Calculated properties

α-cristobalite SiO2(101) with 4.9 single silanols per nm², C atom (in C6H17N3Zr; bonded to 2 H and N) of the adsorbed product of the step O-Zr(NMe2)3* + H → O-Zr(NMe2)2(NMeCH2)* + H2 (earlier: Zr(NMe2)4 binds at O-H and loses NMe2 as HNMe2), coverage 0.61 per nm² by PBEsol ΔSCF on r2SCAN+rVV10 geometries (remark: its lab check passed, but had no case like this; the product may have lower forms; about the mean of a spin-split line) => core-level C 1s binding energy (from the vacuum level of the adsorbate-free surface, calibrated to one measured line) 289.60 eV
GaN(10$\bar{1}$0) (clean surface), C atom (bonded to O and Co, and to N of the surface) of intact adsorbed CoCp(CO)2, adsorbed at an areal density of 1.01/nm² by PBEsol ΔSCF on r2SCAN+rVV10 geometries (remark: its lab check passed, but had no case like this; less sure, as electrons probably drifted into a level that the hole pulls down) => core-level C 1s binding energy (from the vacuum level of the adsorbate-free surface, calibrated to one measured line) 291.97 eV